First-principles data

HISS run on Cd6Zn2SSe7 in P3m1, (0001) in-plane biaxial strain of +4.5% finished: atomic volume = 28 Å³/atom